First-principles data

At the AM05 level, W2Ta (Fd-3m) shows a DOS near E_F (about ±0.4 eV) of 0.911 states/eV per atom. According to r²SCAN, Ag2Zn4NiFe (P4/mmm) has a DOS near E_F (about ±0.4 eV) of 0.430 states/eV per atom, a spin polarization around the Fermi energy of -20.71 % and a largest atomic spin magnetic moment of 2.659 μ_B. At the LDA level, InGaO2 (R-3m) shows a DOS near E_F (about ±0.4 eV) of 0.139 states/eV per atom. At the GFN1-xTB (tight binding) level, MoNbSe4 (P3m1) (3/3 SL) shows a DOS near E_F (about ±0.4 eV) of 0.510 states/eV per atom. At the vdW-DF-cx level, VPdAu (Pmmn) (2 + 2 superlattice) shows a DOS near E_F (about ±0.4 eV) of 0.840 states/eV per atom. At the r²SCAN+SOC level, TaTi (Pmmn) shows a DOS near E_F (about ±0.4 eV) of 1.315 states/eV per atom. According to PBEsol+D3(BJ), BaSr3In4As4 (I4mm) has a DOS near E_F (about ±0.4 eV) of 0.334 states/eV per atom. At the HSE06 level, Nb2ZrHf (Cmm2) shows a DOS near E_F (about ±0.4 eV) of 1.091 states/eV per atom.